Calculated properties

According to r2SCAN, Ir<sub>4</sub>YCa (F-43m) has a lowest zone-center optical phonon frequency (negative if imaginary) of 65.12 cm⁻¹.